DFT (r2SCAN) predicts that the (112̄2)[11̄00] symmetric tilt GB in hcp Ru has a smallest distance between two Ru atoms of 2.50 Å.